First-principles data

[HSE] SnLaTlCl6 [P3, #143]: calculated band gap = 3.91 eV
[DD-r2SCANH with spin-orbit coupling] NaBBr4 [Cmcm, #63]: calculated band gap = 7.13 eV